Calculated properties

A neutral vacant Pd site (11-fold site) in tetragonal MgPd₅Ga [P4/mmm] (28-atom supercell) was studied in LDA, where its density of states within about 0.4 eV of the Fermi level equals 0.655 states/eV per atom.

Within r2SCAN, Sc3Ir2Sn [P4/mmm] is found to have a density of states within about 0.4 eV of the Fermi level of 0.388 states/eV per atom.

A neutral Sc vacancy (site 1 of 2) in Sc3FeC3 [Cmcm] (28-atom cell) was studied in HISS, where its density of states within about 0.4 eV of the Fermi level equals 0.169 states/eV per atom, its spin polarisation near the Fermi level equals 75.51 %, its net spin moment of the cell equals 9 μB and its largest spin moment on one atom equals 1.942 μB.

trigonal Hf₂Ta₂SSe₇ [P3m1] was studied in r2SCAN, where its density of states within about 0.4 eV of the Fermi level equals 0.344 states/eV per atom.

Within HSE06, Au substituting for Cu in RbCu4Se3 [P4/mmm] (1 in 16) is found to have a density of states within about 0.4 eV of the Fermi level of 0.362 states/eV per atom.

Within LDA, substitutional Pb on the Ir site in double perovskite Ba₂LuIrO₆ (site fraction 1/4) is found to have a density of states within about 0.4 eV of the Fermi level of 0.353 states/eV per atom, a spin polarisation near the Fermi level of -29.35 %, a net spin moment of the cell of 6.977 μB and a largest spin moment on one atom of 1.176 μB.

Within HSE06, ZrNbNi2Ge4 [P4mm] is found to have a density of states within about 0.4 eV of the Fermi level of 0.253 states/eV per atom, a spin polarisation near the Fermi level of -3.75 % and a largest spin moment on one atom of 0.620 μB.

Substitutional In on the Sn site in tetragonal VPd₉Sn₂ [P4/mmm] (site fraction 1/4) was studied in PBEsol, where its density of states within about 0.4 eV of the Fermi level equals 0.553 states/eV per atom, its spin polarisation near the Fermi level equals 30.84 % and its largest spin moment on one atom equals 0.763 μB.

trigonal Ni₃Cu₂Al [P3̄m1] was studied in BEEF-vdW, where its density of states within about 0.4 eV of the Fermi level equals 0.885 states/eV per atom.

Within HSE06, substitutional Hf on the Y site in tetragonal Y₂BiO₂ [I4/mmm] (doped with 10% hafnium) is found to have a density of states within about 0.4 eV of the Fermi level of 0.108 states/eV per atom.

Within r2SCAN, orthorhombic WMoC [Pca2₁] is found to have a density of states within about 0.4 eV of the Fermi level of 0.504 states/eV per atom.

Within PBEsol, a neutral vacant B site in cubic BaYB₁₂ [Fm3̄m] (56-atom supercell) is found to have a density of states within about 0.4 eV of the Fermi level of 0.101 states/eV per atom.

Substitutional Hf on the Ti site in hexagonal TiPdGe [P6̄2m] (doped with 16.7% hafnium) was studied in optB88-vdW, where its density of states within about 0.4 eV of the Fermi level equals 0.608 states/eV per atom.

Within r²SCAN+rVV10, substitutional P on the C site (3-fold site) in monoclinic Y₂Cr₂C₃ [C2/m] (site fraction 1/12) is found to have a density of states within about 0.4 eV of the Fermi level of 0.585 states/eV per atom.

Within LDA, SrPtAlGaSi [C2] is found to have a density of states within about 0.4 eV of the Fermi level of 0.378 states/eV per atom.

Within HSE06, substitutional Co on the Al site in cubic MnAl [Pm3̄m] (site fraction 1/16) is found to have a density of states within about 0.4 eV of the Fermi level of 0.301 states/eV per atom, a spin polarisation near the Fermi level of -43.13 %, a net spin moment of the cell of 59.51 μB and a largest spin moment on one atom of 3.838 μB.